Simulation summary

crystal; symmetry; case; theory; remark; result
TaVCo10Cu4; Cmmm; -; PET-OMat-S (machine-learned potential); -; "Hill-averaged shear modulus G_H 77.37 GPa; polycrystalline Young's modulus (Hill) 202.2 GPa; ω_max(Γ) of the simulation cell 264.4 1/cm; formation energy referenced to the I4/mmm phases of VCo5Cu2 and TaCo5Cu2 6.560 meV atom⁻¹; isotropic Poisson ratio (VRH) 0.307; isotropic aggregate V_P 5.349 km/s"
PdCo2NiGe2; P3m1; Pt substitutional on Ni, sublattice concentration 1/6; MACE-MPA-0 (machine-learned potential); -; substitution energy -0.1 eV
Ru2CoCuAl2(110) slab; P4/mmm; 4.1 Å thick film; HSE06; doubtful: it includes the strain energy of another functional's geometry; γ_surf 1.7 J/m²
fluorite-type PtSn2; -; Be substitutional on Pt, sublattice concentration 1/8; r2SCAN; -; substitution energy 2.4 eV